Calculated properties

Sc₃ZrSb₂ [P4̄m2, tetragonal] by HSEsol+SOC → density of states within about 0.2 eV of the Fermi energy 0.547 states/eV per atom